DFT results

β′-NbRu by PET-OMat-S (machine-learned potential) -> bulk modulus 225 GPa